Simulation summary

rhombohedral Ta2AlB6 (No. 166) by PET-OMAD-S (machine-learned potential) (remark: doubtful: the cell and its end members may not have kept one structure) → enthalpy of mixing ΔH_mix from the P6/mmm end members AlB2 and TaB2 -2.455 meV per atom